Simulation summary

rev-vdW-DF2 run on cubic MoMnFeAl [F-43m], (110) surface plane, 4.1 Å thick finished: work function = 4.96 eV
BEEF-vdW run on monoclinic MgHf5N6 [C2/m], (010) surface plane, 14.2 Å thick finished: work function = 3.70 eV